DFT results

We ran GGA-PBEsol on the band of the antisymmetric deformation of GeH3 bonded to Si (one mode per cell) at the reacting site after the step Ge2H6(g) → GeH3* + GeH3* (at neighbouring atoms of two dimers in one row (bare Si and bare Ge)) on Si(001)-(2×1) slab with the remaining surface sites passivated by hydrogen (computational cell 2.4 nm² in area) (remark: not checked against measurements; the product may have lower forms; rough, from few k-points) and found that its IR band intensity per simulation cell (sum over both field directions parallel to the surface) is 78 km/mol.
When the band of the O-H stretch of weakly hydrogen-bonded OH bonded to Si (one mode per cell) on α-cristobalite SiO2(101) with 2.4 OSiMe3 and 2.4 OH per nm² (1.6 nm² cell) is calculated with r²SCAN+rVV10 (remark: not checked against measurements; one of several forms of this termination), the IR intensity per cell with the field normal to the surface is 19 km/mol.
We ran GGA-PBEsol on the band of the symmetric N-H stretch of weakly hydrogen-bonded NH2 bonded to Si (7 modes per cell) at the reacting site before the step N-H* + MoCl5 → N-MoCl4* + HCl on β-Si3N4(0001) (NH2: 6.0 nm⁻², NH: 6.0 nm⁻²) (computational cell 1.5 nm² in area) (remark: not checked against measurements) and found that its IR intensity per cell with the field normal to the surface is 15 km/mol.